Computed values

compound  space group  case  method  result
ordered Mg₀.₁₂₅Zn₀.₈₇₅O  C2/m  point defect Cd_Zn (site 1 of 4), 1-in-21 replacement  DFT (r2SCAN)  length of lattice vector a 10.04 Å; length of lattice vector b 3.029 Å; cell length c 10.50 Å; average distance from the dopant site to its 6 nearest neighbors 2.255 Å; volume change per atom 1.590 %
La₂GeS₅  Pbam  neutral point defect Va_Ge, 32-atom cell, μi = μi(pure element)  MACE-MPA-0 (machine-learned potential)  energy of formation 2.08 eV
LaYGeSe  R3m  -  DFT (PBEsol)  single-crystal elastic constant C13 50.97 GPa; single-crystal elastic constant C33 104.7 GPa; single-crystal elastic constant C44 57.58 GPa; polycrystalline Poisson's ratio ν (Hill average) 0.274; polycrystalline longitudinal sound velocity 4.402 km s⁻¹; aggregate shear-wave velocity VS 2.454 km s⁻¹
In4PAs2Sb  I-42m  (100) surface, 12.3 Å film  DFT (r2SCAN)  average nearest-neighbor distance 2.635 Å; geometric slab thickness excluding atomic radii 9.667 Å; shortest interatomic distance 2.550 Å